DFT results

At the GGA-PBEsol level, HfAuGa (F-43m, cubic) shows a K0 of 137 GPa.
At the HSE level, RuRhAu2 (I-4m2, tetragonal) shows a K0 of 223 GPa.